{"formula": "TaMo₂ReSe₈", "sg": "Pmm2", "xc": "DFT-HSE06", "density of states within about 0.4 eV of the Fermi energy [states/eV per atom]": 0.256, "spin polarisation in the vicinity of the Fermi level [%]": 5.25, "highest spin magnetic moment among all atomic sites [μ_B]": 0.406}
{"formula": "rocksalt YS", "case": "substitutional Se impurity at the S site (SeS), 12.5% Se", "xc": "DFT-PBEsol", "density of states within about 0.4 eV of the Fermi energy [states/eV per atom]": 0.438}
{"formula": "ScNiZn₃", "sg": "Pm-3m", "case": "neutral Zn self-interstitial (Znᵢ), 30-atom cell", "xc": "DFT-r2SCAN", "density of states within about 0.4 eV of the Fermi energy [states/eV per atom]": 0.420}
{"formula": "V₂AlC MAX phase", "case": "substitutional Mn impurity at the Al site (Mn_Al), 1 in 8", "xc": "mBEEF", "density of states within about 0.4 eV of the Fermi energy [states/eV per atom]": 0.561, "spin polarisation in the vicinity of the Fermi level [%]": -4.49, "net magnetic moment of the simulation cell (spin only) [μ_B]": 2.023, "highest spin magnetic moment among all atomic sites [μ_B]": 3.668}
{"formula": "ZrMo₂B₄", "sg": "C2/m", "case": "substitutional W impurity at the Mo site (WMo), 1 in 10", "xc": "r2SCAN+SOC", "density of states within about 0.4 eV of the Fermi energy [states/eV per atom]": 0.338}
{"formula": "CuZnCr₄S₈", "sg": "F222", "xc": "DFT-PBEsol", "density of states within about 0.4 eV of the Fermi energy [states/eV per atom]": 0.333, "spin polarisation in the vicinity of the Fermi level [%]": 84.25, "highest spin magnetic moment among all atomic sites [μ_B]": 2.617}
{"formula": "Ca₂Ni₄InSi₃", "sg": "P-4m2", "case": "neutral Si vacancy defect (VSi) (4-fold site), 30-atom cell", "xc": "HSEsol", "density of states within about 0.4 eV of the Fermi energy [states/eV per atom]": 0.419}
{"formula": "K₃Ta₂PbO₉", "sg": "P-3m1", "case": "neutral antisite Pb on the Ta sublattice (PbTa), 30-atom cell", "xc": "r2SCAN+rVV10", "density of states within about 0.4 eV of the Fermi energy [states/eV per atom]": 0.589}
{"formula": "EuMg₂Si₂", "sg": "Fmmm", "xc": "BEEF-vdW", "density of states within about 0.4 eV of the Fermi energy [states/eV per atom]": 0.927, "spin polarisation in the vicinity of the Fermi level [%]": 66.55, "highest spin magnetic moment among all atomic sites [μ_B]": 6.601}
{"formula": "La₂Pd₄ZnAl₃", "sg": "C222", "case": "substitutional Ge impurity at the Al site (GeAl) (4-fold site), 1 in 9", "xc": "DFT-r2SCAN", "density of states within about 0.4 eV of the Fermi energy [states/eV per atom]": 0.602}
{"formula": "Nb₂PdSi₂", "sg": "P4/mbm", "xc": "rev-vdW-DF2", "density of states within about 0.4 eV of the Fermi energy [states/eV per atom]": 0.566}
{"formula": "ZrTa₃C₄", "sg": "Pmmm", "case": "neutral Ta vacancy defect (VTa) (site 2 of 2), 32-atom cell", "xc": "N12", "density of states within about 0.4 eV of the Fermi energy [states/eV per atom]": 0.265}
{"formula": "Zr₇C₂N₅", "sg": "P-1", "xc": "DFT-r2SCAN", "density of states within about 0.4 eV of the Fermi energy [states/eV per atom]": 0.287}
{"formula": "Zr₄Au₂ZnHg", "sg": "Cmmm", "xc": "DFT-r2SCAN", "density of states within about 0.4 eV of the Fermi energy [states/eV per atom]": 0.943, "Zr₂AuZn–Zr₂AuHg mixing energy (I4/mmm endmembers as reference) [meV per atom]": 6.484}
{"formula": "BaAg₃In₄", "sg": "P4/mmm", "case": "neutral In vacancy defect (VIn), 32-atom cell", "xc": "optPBE-vdW", "density of states within about 0.4 eV of the Fermi energy [states/eV per atom]": 0.458}
{"formula": "hexagonal MnCoGe", "case": "substitutional Zn impurity at the Mn site (ZnMn), 1 in 12", "xc": "DFT-r2SCAN", "density of states within about 0.4 eV of the Fermi energy [states/eV per atom]": 0.482, "spin polarisation in the vicinity of the Fermi level [%]": -13.80, "net magnetic moment of the simulation cell (spin only) [μ_B]": 47.55, "highest spin magnetic moment among all atomic sites [μ_B]": 3.662}
{"formula": "Cr₂GaC MAX phase", "sg": "P6₃/mmc", "xc": "PBEsol+SOC", "density of states within about 0.4 eV of the Fermi energy [states/eV per atom]": 0.903}
{"formula": "Cu₅Al₁₁", "sg": "P4mm", "case": "substitutional Pt impurity at the Cu site (PtCu) (site 2 of 5), 20% Pt", "xc": "TASK", "density of states within about 0.4 eV of the Fermi energy [states/eV per atom]": 0.316}
{"formula": "PtAu₄", "sg": "I4/m", "xc": "DFT (LDA)", "density of states within about 0.4 eV of the Fermi energy [states/eV per atom]": 0.358}
{"formula": "Ti2Ni", "sg": "Fd-3m", "case": "Ga substituting for Ni, 1 in 8", "xc": "DFT (LDA)", "density of states within about 0.4 eV of the Fermi energy [states/eV per atom]": 1.452}
{"formula": "InGaSb₂", "sg": "C222", "case": "substitutional Hg impurity at the In site (HgIn), 1 in 8", "xc": "DFT-HSE06", "density of states within about 0.4 eV of the Fermi energy [states/eV per atom]": 0.324}
{"formula": "Ti₄Co₇Ge₆", "sg": "Im-3m", "case": "substitutional Re impurity at the Ti site (ReTi), 1 in 8", "xc": "DFT-PBEsol", "density of states within about 0.4 eV of the Fermi energy [states/eV per atom]": 0.814}
{"formula": "ScRhCuAl", "sg": "F-43m", "case": "substitutional Pd impurity at the Rh site (PdRh), 1 in 8", "xc": "DFT-HSE06", "density of states within about 0.4 eV of the Fermi energy [states/eV per atom]": 0.423}
{"formula": "HfZr₅NbN₇", "sg": "R3m", "case": "neutral antisite Hf on the Zr sublattice (HfZr) (site 4 of 5), 42-atom cell", "xc": "HISS", "density of states within about 0.4 eV of the Fermi energy [states/eV per atom]": 0.273}
{"formula": "MgPd₉Zn₂", "sg": "P4/mmm", "case": "substitutional Hg impurity at the Zn site (HgZn), 1 in 8", "xc": "DFT-HSE06", "density of states within about 0.4 eV of the Fermi energy [states/eV per atom]": 0.637}
{"formula": "NbTi₅C₆", "sg": "P2/m", "case": "substitutional N impurity at the C site (NC) (site 2 of 4), 1 in 24", "xc": "WC", "density of states within about 0.4 eV of the Fermi energy [states/eV per atom]": 0.239}
{"formula": "TiSn₃S₅Se₃", "sg": "P1", "case": "neutral Sn vacancy defect (VSn) (site 1 of 3), 24-atom cell", "xc": "r2SCAN-L", "remark": "doubtful: the average over energy may be far from the value at the Fermi level itself, and can even change the other way", "density of states within about 0.4 eV of the Fermi energy [states/eV per atom]": 0.290}
{"formula": "BaPtZn", "sg": "P6₃/mmc", "case": "neutral Pt vacancy defect (VPt), 24-atom cell", "xc": "rev-vdW-DF2", "density of states within about 0.4 eV of the Fermi energy [states/eV per atom]": 0.467}
{"formula": "Pd5AuCu2", "sg": "I4/mmm", "xc": "DFT-HSE06", "density of states within about 0.4 eV of the Fermi energy [states/eV per atom]": 0.563}
{"formula": "Ti₂Si", "sg": "I4/mcm", "case": "substitutional Ge impurity at the Si site (GeSi), 1 in 8", "xc": "DFT-HSE06", "density of states within about 0.4 eV of the Fermi energy [states/eV per atom]": 0.363}
{"formula": "Sc₅AsTe₅", "sg": "C2/m", "case": "substitutional Lu impurity at the Sc site (LuSc) (site 3 of 3), 1 in 20", "xc": "DFT-HSE06", "density of states within about 0.4 eV of the Fermi energy [states/eV per atom]": 0.309}
{"formula": "Sr3Pd2As3", "sg": "P21/m", "case": "neutral As-on-Pd antisite, 32-atom cell", "xc": "optB88-vdW", "density of states within about 0.4 eV of the Fermi energy [states/eV per atom]": 0.333}